At the LDA level, TiCo$_{2}$Mn (Fm$\bar{3}$m) shows an electronic density of states near the Fermi level (within about 0.2 eV) of 0.561 states/eV per atom, a mean Fermi speed of 2.567 10⁵ m/s, a spin polarization near E$_{F}$ of 23.88 % and a maximum site-projected spin moment of 2.835 μ_B.
At the PBE+rVV10L level, a 2D sheet of Ta$_{2}$SiSe$_{2}$ (with the lattice vectors of Ta$_{2}$SiS$_{2}$) shows an electronic density of states near the Fermi level (within about 0.2 eV) of 0.330 states/eV per atom.